formula; system; functional; remark; ⁷¹Ga quadrupolar coupling constant C_Q [MHz]
non-crystalline InGaZnO4; "Ga atom (bonded to 4 O; 2.91 Å from the defect) at interstitial H (charge -1; as a hydroxyl; nearest metals In at 2.5 Å, Ga at 2.6 Å, Ga at 2.7 Å, In at 2.8 Å and Ga at 2.9 Å)"; LAK on r2SCAN geometries; "such values missed their lab check; a learned potential made the glass; metals trap two of the electrons, and in HSE06 such forms are almost never as stable as charge +1"; 16.8